Simulation summary

rhombohedral CoCu₃ [R3̄m], (112̄0)-plane biaxial strain: -4.5%
functional: MEAM (force field)
strain energy per atom: 40.82 meV/atom
average in-plane stress (tensile positive): -12.60 GPa

MoSTe [R3m], -1.6% biaxial strain in the (0001) plane
functional: rev-vdW-DF2
strain energy per atom: 7.272 meV/atom
average in-plane stress (tensile positive): -3.392 GPa

I₂Li₄O, atomically thin sheet, +2.25% in-plane biaxial strain
functional: PBEsol
strain energy per atom: 3.623 meV/atom
average in-plane stress σ_2D (+ tensile, − compressive): 1.212 N/m

BiGe2SbS5, sheet, +2.25% biaxial strain in its plane
functional: r²SCAN
strain energy per atom: 8.204 meV/atom
average in-plane stress σ_2D (+ tensile, − compressive): 3.812 N/m